zirconium platinum selenide ZrPtSe₄ in P2/c, No. 13, (100) biaxial strain, ε = +0.5% / PBE+D3(BJ) / volume: 22.6 Å³ per atom
platinum gold zinc germanide PtAuZn₂Ge₂ in R3m, No. 160 / DFT-LDA / calculated band gap: 0.00 eV
lanthanum lead tin oxide La₂PbSnO₆ in R3̄, No. 148, (0001) in-plane biaxial strain of +2%, no out-of-plane cell relaxation / DFT-LDA / energy relative to the unstrained cell: 11.88 meV/atom / mean in-plane stress, positive in tension: 5.969 GPa
zirconium oxide Zr₃O in R3̄c, No. 167, uniaxial strain ε = +1% along [0001] / AM05 (remark: doubtful) / density of states within about 0.2 eV of the Fermi level: 0.438 states/eV per atom
As₂SeTe₂ in C2/m, No. 12 / PBE+D3(BJ) / formation energy: 0.00 eV per atom
intermetallic LiZn in P4/mmm, No. 123 / GGA-PBE (remark: doubtful: it includes the strain energy of another functional's geometry) / energy relative to the Fd-3m order: 60.65 meV/atom
tin silicide Sn₃Si₇ in R3m, No. 160 / DFT-LDA / formation energy: 0.14 eV per atom
rubidium potassium manganese fluoride RbKMnF₅ in C2/m, No. 12 / PBE+U / magnetic moment: 0.50 μB per atom
strontium titanium bismuth selenide Sr₂TiBiSe₆ in P4/mmm, No. 123 / SevenNet-l3i5 (machine-learned potential) / lowest optical phonon at the zone centre (negative if imaginary): -145.3 cm⁻¹
Mg2CuGe in F-43m / rSCAN / volume: 17.1 Å³ per atom
Ta₂W₃Ge₂Si₈ in Fmm2, No. 42, (001) biaxial strain, ε = +2% / r2SCAN meta-GGA / lattice constant a: 4.701 Å / lattice constant b: 23.50 Å / lattice constant c: 7.938 Å / density: 9.721 g/cm³ / mean distance to the nearest neighbour: 2.626 Å / shortest distance from Ta to its first shell of neighbours: 2.657 Å
Ni₆CSi₂ in P6̄2m, No. 189 / r2SCAN meta-GGA / calculated band gap: 0.00 eV
ZnSnO2 in P4mm, at 6 GPa / PBE+D2 (remark: doubtful) / hole mass (harmonic mean over directions): 0.490 m_e
sodium tin antimonide NaSnSb in P4/nmm, No. 129 / GGA-PBE / formation energy: -0.12 eV per atom
TiTaSi2 in P-6m2, +1.2% uniaxial strain along [001] / GGA-PBE / density of states within about 0.2 eV of the Fermi level: 0.473 states/eV per atom / mean Fermi velocity: 6.034 10⁵ m/s
intermetallic SrAl₄ in I4/mmm, No. 139, lattice fixed to that of SrGa₄ / GGA-PBEsol / density of states within about 0.2 eV of the Fermi level: 0.260 states/eV per atom / Drude plasma energy (mean over directions): 4.291 eV / Drude plasma energy (in the basal plane): 4.934 eV / Drude plasma energy (along c): 2.563 eV / resistivity times mean free path, ρλ (mean over directions): 21.33 10⁻¹⁶ Ω m² / resistivity times mean free path, ρλ (in the basal plane): 16.70 10⁻¹⁶ Ω m²